Compound & Symmetry & System & Theory & Remark & Result \\
\hline
SrCaMg$_4$As$_2$P$_2$ & Cmmm, no. 65 & - & TPSS & doubtful & hole mass (harmonic mean over directions) 0.458 m_e \\
Hf2TiVMo8 & P-4m2 & - & DFT (LDA) & - & calculated band gap 0.0 eV \\
K4ZnSb2 & R-3m & - & r2SCAN0 & - & calculated widest gap near the Fermi level 2.373 eV; calculated gap between filled and empty levels 2.373 eV \\
BeP2 & P21/c & (001) surface, 10.3 Å film & r2SCAN+D3(BJ)-ATM & - & electron affinity 5.0 eV \\